Simulation summary

compound, space group, case, method, remark, result, observed
SnGeSi2O8, C2, uniaxial strain ∥ [100]: -2%, DFT (PBE), -, mh* (harmonic average over directions) 3.546 m_0; strain energy Es 0.766 meV atom⁻¹; tension-positive uniaxial stress -0.583 GPa, -
SnSi3O8, P2/m, "+1.5% uniaxial strain along [001], other dimensions held", vdW-DF, -, mh* (harmonic average over directions) 1.452 m_0, -
gallium aluminum oxide Ga3AlO6, Cm, under +4.5% shear between [100] and [010], DFT (PBEsol), -, mh* (harmonic average over directions) 2.961 m_0; strain energy Es 6.031 meV atom⁻¹; shear component of the stress tensor 4.191 GPa, -
titanium oxide TiO2, P42/nmc, lattice fixed to that of HfO2, DFT (PBEsol), doubtful: two programs disagree under PBEsol, mh* (harmonic average over directions) 1.271 m_0, "unstrained TiO2 (anatase, I41/amd): hole mass 0.8 m_e"
B4PN3, P-43m, -, RPBE, -, mh* (harmonic average over directions) 0.427 m_0, -
cesium mercury chloride Cs2HgCl4, P21, -, PBEsol+D3(BJ), doubtful: it relaxed to a cell whose proportions differ from the given one's by over 8%, mh* (harmonic average over directions) 0.940 m_0, -
Sr3Bi2O8, R-3m, -, DFT (PBEsol), doubtful, mh* (harmonic average over directions) 1.008 m_0, -
SnMg2SiO6, R3, -, DFT (PBE), doubtful, mh* (harmonic average over directions) 2.153 m_0, -
TiSiO4, C2, -, r2SCAN meta-GGA, doubtful, mh* (harmonic average over directions) 1.691 m_0, -
TiGeO4, Pmn21, -, PBE+U, -, mh* (harmonic average over directions) 1.651 m_0, -
SnSi5C6, P3m1, external pressure of 3 GPa, GFN1-xTB (tight binding), -, mh* (harmonic average over directions) 1.226 m_0, -
YScGa4N6, Cm, +1.2% biaxial strain in the (001) plane, rev-vdW-DF2, doubtful, mh* (harmonic average over directions) 2.245 m_0, -
Li2N2S3O3, C2, -, PBE+D3, doubtful, mh* (harmonic average over directions) 1.942 m_0, -
tungsten molybdenum oxide WMoO6, Amm2, under +3.38% shear between [010] and [001], vdW-DF-C09, doubtful, mh* (harmonic average over directions) 1.570 m_0, -
lithium zirconium phosphide Li5ZrP3, C2/c, -, DFT-LDA, doubtful, mh* (harmonic average over directions) 0.558 m_0, -
scandium indium aluminum nitride ScIn2AlN4, Cmmm, -, vdW-DF-cx, doubtful, mh* (harmonic average over directions) 0.601 m_0, -
orthorhombic HgO, -, under +0.75% shear between [001] and [100], r²SCAN+D3(BJ), -, mh* (harmonic average over directions) 1.256 m_0; strain energy Es 0.041 meV atom⁻¹; shear component of the stress tensor 0.087 GPa, -
CaNaBO3, C2/c, -, r2SCAN meta-GGA, doubtful, mh* (harmonic average over directions) 1.893 m_0, -
lead titanium tin oxide Pb2TiSnO6, R3m, lattice fixed to that of Pb2ZrSnO6, PBEsol+U, doubtful, mh* (harmonic average over directions) 1.720 m_0, -
tetragonal perovskite TiPbO3, -, external pressure of 8 GPa, DFT (PBE), -, mh* (harmonic average over directions) 0.453 m_0, -
thallium lanthanum lutetium sulfide Tl2LaLuS4, C2/m, lattice fixed to that of Cs2LaLuS4, DFT (PBE), -, mh* (harmonic average over directions) 0.651 m_0, -
BaSrO2, R-3m, "-4.5% biaxial strain in the (0001) plane, other dimensions held", PBEsol+D3(BJ), -, mh* (harmonic average over directions) 1.139 m_0; strain energy Es 51.85 meV atom⁻¹; direction-averaged in-plane stress σip (positive for tension) -11.15 GPa, -
lead zinc sulfide PbZn3S4, R3m, lattice fixed to that of PbCd3S4, DFT (PBE), -, mh* (harmonic average over directions) 0.616 m_0, -
ScAl2B2N5, R3m, -, DFT-LDA, -, mh* (harmonic average over directions) 0.803 m_0, -
lead hafnium titanium oxide Pb3HfTi2O9, P4mm, -, DFT (PBEsol), -, mh* (harmonic average over directions) 0.495 m_0, -
AuNa2ClBr2, P3m1, -, DFT (PBE), -, mh* (harmonic average over directions) 1.394 m_0, -
barium strontium zirconium oxide BaSrZr2O6, P4/mmm, -, DFT (PBE), doubtful, mh* (harmonic average over directions) 1.283 m_0, -
Pt2Ti2GeSi, R3m, "under biaxial strain of +2% in the (11-20) plane, other dimensions fixed", optB88-vdW, -, mh* (harmonic average over directions) 0.695 m_0, -
barium lead zirconium oxide BaPbZr2O6, Amm2, -, DFT (PBE), doubtful, mh* (harmonic average over directions) 1.665 m_0, -
Ag2TeO3, C2/m, -, DFT (PBEsol), doubtful, mh* (harmonic average over directions) 1.101 m_0, -
Sn2Ge2SSe3, Pm, +2.25% shear strain between [001] and [100], rVV10, -, mh* (harmonic average over directions) 0.687 m_0; strain energy Es 0.574 meV atom⁻¹; shear component of the stress tensor 0.312 GPa, -
Na4Cl3Br, Pmmm, -, DFT-LDA, doubtful, mh* (harmonic average over directions) 0.805 m_0, -